DFT results

Si, H-C pair (H_i–C_i), lowest-energy structure taken separately for each charge by HSE → (+/0) thermodynamic transition level above the valence band edge 0.57 eV, shift per unit pressure of the (+1/0) defect level measured from the valence band edge, ET − EV -11 meV/GPa, rate of change with pressure of EC − ET for the (+1/0) level -7 meV/GPa
lone molybdenum atom on copper (100) carrying 25% of a monolayer of iodine by GGA-PBEsol (remark: the same calculation in r2SCAN+rVV10 missed its lab check on metal adatoms; the added element's arrangement is assumed) → adsorption energy relative to the free atom (negative = bound) -3.852 eV
amorphous SiO2 surface with an OH density of 4.1 nm⁻², reaction O-H* + Ru(EtCp)(dmpd) → O-Ru(EtCp)* + Hdmpd (Ru(EtCp)(dmpd) = (2,4-dimethylpentadienyl)(ethylcyclopentadienyl)ruthenium) at a full inhibitor layer of bis(dimethylamino)dimethylsilane (bound by SiMe2(NMe2)2 + H* → SiC4H12N* + C2H7N; 2.1 per nm²), less one molecule per cell,, A = 1.45 nm², P = 10 Pa by transition-state theory on optB88-vdW//r2SCAN+rVV10 (remark: not checked against measurements; from a constrained structure, not a true saddle; one patch of a glass that a learned potential made; the reference layer relaxed to a lower form; the slab has a lower form; with estimated vibrations) → log10 of the net rate per site in s⁻¹ at 150 °C, for this reaction in the absence of competing ones -4.8, log10 of the net rate per site in s⁻¹ at 250 °C, for this reaction in the absence of competing ones -2.9, log10 of the net rate per site in s⁻¹ at 350 °C, for this reaction in the absence of competing ones -1.8
Ag by LAK (remark: not checked against measurements) → ρ₀λ product (constant mean free path approximation) 8.51 ×10⁻¹⁶ Ω m²
amorphous Si3N4 surface with 4.3 NH2 nm⁻² and 4.3 NH nm⁻², reaction [C4H10N]H* + Hf(NMe2)4 → [C4H10N]Hf(NMe2)3* + HNMe2 (Hf(NMe2)4 = tetrakis(dimethylamido)hafnium) at a full inhibitor layer of butylamine (bound by BuNH2 → C4H11N*; 1.7 per nm²), less one molecule per cell,, A = 1.16 nm², P = 10 Pa by transition-state theory on HSE06-D3(BJ)//r2SCAN+rVV10 (remark: not checked against measurements; its edge-sharing tetrahedra may be unusually reactive; one patch of a glass that a learned potential made; the slab has a lower form; with estimated vibrations) → log10(k/s⁻¹) from the adsorbed state at 250 °C 4.8
one Ga atom on free-standing pristine monolayer 1H-NbS2, where it lands, in a periodic sheet of 48 atoms by rev-vdW-DF2 → work function of the atom-bearing side 5.75 eV
β-Ga2O3 (C2/m), Mg-F pair (Mg_Ga–F_O), lowest-energy structure taken separately for each charge by DD-r2SCAN (remark: the supercell may bias an open shell's anisotropy; not checked against measurements) → rate of change of the formation energy with equibiaxial tensile strain in (001), charge +1, Fermi level at the top of the valence band -69 meV/%, strain derivative of the defect formation energy under uniaxial tension along [100], charge state +1, Fermi level at the VBM -8 meV/%
amorphous Al2O3 with 7.2 OH per nm², reaction O-[C4H12NSi]* + WF6 → O-WF5* + [C4H12NSi]F at a full inhibitor layer of bis(dimethylamino)dimethylsilane (bound by SiMe2(NMe2)2 + H* → SiC4H12N* + C2H7N; 1.8 per nm²), 1.11 nm² cell by HSE06-D3(BJ)//r2SCAN+rVV10 (remark: not checked against measurements; one patch of a glass that a learned potential made; the slab has a lower form) → reaction energy with the products still adsorbed, referenced to the separated reactants -1.23 eV, reaction energy including product desorption, relative to the separated reactants -0.64 eV